We ran r2SCAN-D4/SMD//B3LYP-D4 on H₃PO₄-mediated Mo–O bond scission in the MoO₃ model cluster MoO₂(OH)-OMoO₂OH in water (no further explicit waters, etchant at 1 mol/L, a path on which the metal first binds the new group) (remark: this method missed its lab check; includes the metal's uptake of water; the metal may hold too few waters; forms with a further bridge, which can be much lower, were left out) and found that its ΔG(separated reactants → reactant complex) at 25 °C is -5.9 kJ mol⁻¹, its Gibbs free energy of the first transition state (Mo-O bond formation) relative to the separated reactants at 25 °C is 0.3 kJ mol⁻¹, its free energy of intermediate 1 (bond not yet cleaved, new ligand other than water bound to the metal) at 25 °C with respect to the separated reactants is -9.7 kJ mol⁻¹, its G(TS2) − G(separated reactants) for H transfer at 25 °C is 18.1 kJ mol⁻¹, its ΔG of the second intermediate vs. separated reactants (bond intact, new ligand other than H2O on the metal, 25 °C) is 18.9 kJ mol⁻¹ and its free energy of the third transition state (Mo-O bond breaking) with respect to the isolated reactants at 25 °C is 25.3 kJ mol⁻¹.

We ran ωB97M-V/SMD//B3LYP-D4 on the aqueous oxidation of the Ge-Ge bond of GeH2(OH)-GeH3 (a cluster model of germanium) by ClO⁻ (3 further explicit waters, etchant at 1 mol/L, multistep oxidation) (remark: this method missed its lab check) and found that its ΔG(separated reactants → reactant complex) at 25 °C is 24.0 kJ mol⁻¹, its ΔG(separated reactants → intermediate adduct) at 25 °C is 33.7 kJ mol⁻¹, its Gibbs energy of the second transition state relative to the separated reactants (Ge-O forms, Ge-Ge breaks and O-Cl breaks, 25 °C) is 94.8 kJ/mol and its ΔG of the product complex vs. separated reactants (25 °C) is -334.7 kJ mol⁻¹.

When the aqueous cleavage of the Ge-O bond of Ge(GeH3)3-OH (a cluster model of germanium) by OH⁻ (3 further explicit waters, etchant at 1 mol/L, associative path) is calculated with ωB97M-V/C-PCM//B3LYP-D4 (remark: this method missed its lab check), the ΔG(separated reactants → reactant complex) at 25 °C is 11.2 kJ mol⁻¹, the ΔG(separated reactants → intermediate adduct) at 25 °C is 29.6 kJ mol⁻¹, the free-energy change from the separated reactants to the second transition state (Ge–O bond scission accompanied by hydrogen transfer) at 25 °C is 28.7 kJ mol⁻¹ and the ΔG of the product complex vs. separated reactants (25 °C) is 9.2 kJ mol⁻¹.

We ran ωB97M-V/C-PCM//B3LYP-D4 on Sc–N bond cleavage in Sc(OH)₂(H₂O)-NHSc(OH)₂(H₂O) (a cluster model of ScN) by F⁻ in aqueous solution (3 further explicit waters, etchant at 1 mol/L, a path on which the metal first binds the new group) (remark: this method missed its lab check; includes the metal's uptake of water; the metal may hold too few waters; forms with a further bridge, which can be much lower, were left out) and found that its ΔG(separated reactants → reactant complex) at 25 °C is -75.9 kJ mol⁻¹, its Gibbs free energy of the first transition state (Sc-F bond formation) relative to the separated reactants at 25 °C is -46.8 kJ mol⁻¹ and its ΔG of the product complex vs. separated reactants (25 °C) is -170.6 kJ mol⁻¹.

When the aqueous cleavage of the Si-H bond of Si(SiH3)3-H (a cluster model of silicon) by HF (2 further explicit waters, etchant at 1 mol/L, associative path) is calculated with ωB97M-V/SMD//B3LYP-D4 (remark: this method missed its lab check), the ΔG(separated reactants → reactant complex) at 25 °C is 30.8 kJ mol⁻¹, the ΔG(separated reactants → intermediate adduct) at 25 °C is 113.7 kJ mol⁻¹, the G(TS2) − G(separated reactants) for Si–H cleavage with 2 H transfers at 25 °C is 134.1 kJ mol⁻¹ and the ΔG of the product complex vs. separated reactants (25 °C) is -26.7 kJ mol⁻¹.

We ran PBE0-D3(BJ)/SMD//B3LYP-D4 on H₃PO₄-mediated Zn–Te bond scission in the ZnTe model cluster Zn(OH)(H₂O)₂-TeH in water (3 further explicit waters, etchant at 1 mol/L, a path on which the metal first binds the new group) (remark: this method missed its lab check; includes the metal's uptake of water; the metal may hold too few waters) and found that its ΔG(separated reactants → reactant complex) at 25 °C is -49.1 kJ mol⁻¹, its Gibbs free energy of the first transition state (Zn-O bond formation) relative to the separated reactants at 25 °C is -22.6 kJ mol⁻¹, its Gibbs free energy change from the separated reactants to the bond-intact intermediate bearing a new non-water ligand on the metal center at 25 °C is -63.0 kJ mol⁻¹, its ΔG(isolated reactants → transition state 2) for cleavage of the Zn–Te bond at 25 °C is -16.3 kJ mol⁻¹ and its ΔG of the product complex vs. separated reactants (25 °C) is -19.6 kJ mol⁻¹.

We ran PBE0-D3(BJ)/SMD//B3LYP-D4 on the oxidation of the Si–H bond in the silicon cluster model SiH₂(SiH₃)–H by aqueous H₂SO₅ (3 further explicit waters, etchant at 1 mol/L, its parts already together, one-step oxidation) (remark: this method missed its lab check) and found that its ΔG(separated reactants → reactant complex) at 25 °C is 31.6 kJ mol⁻¹, its free-energy barrier relative to infinitely separated reactants, Si-O forms, H-O forms, Si-H breaks, O-O breaks, H transfer, 25 °C is 112.0 kJ mol⁻¹ and its ΔG of the product complex vs. separated reactants (25 °C) is -401.3 kJ mol⁻¹.

When H₃O⁺-mediated Si–N bond hydrolysis in Si(OH)₃–N(CH₃)SiH₃ (SiCN cluster model) in aqueous solution (3 further explicit waters, etchant at 1 mol/L, associative path) is calculated with PBE0-D3(BJ)/SMD//B3LYP-D4 (remark: this method missed its lab check), the ΔG(separated reactants → reactant complex) at 25 °C is 11.4 kJ mol⁻¹, the Gibbs free energy of the first transition state (Si-O bond formation) relative to the separated reactants at 25 °C is 34.7 kJ mol⁻¹, the ΔG(separated reactants → intermediate adduct) at 25 °C is 22.3 kJ mol⁻¹, the free-energy change from the separated reactants to the second transition state (Si–N bond scission accompanied by hydrogen transfer) at 25 °C is 34.5 kJ mol⁻¹ and the ΔG of the product complex vs. separated reactants (25 °C) is -51.4 kJ mol⁻¹.